Crystal & Space group & Case & Method & Lattice constant a [Å] & Lattice constant b [Å] & Lattice constant c [Å] & Mean distance from the doped site to its 6 nearest neighbours [Å] & Change in volume per atom [%] \\
\hline
Hf5ZrN6 & P2/m & As substituting for N (site 2 of 4), 1 in 12 & DFT-PBEsol & 5.619 & 3.244 & 7.927 & 2.477 & 5.623 \\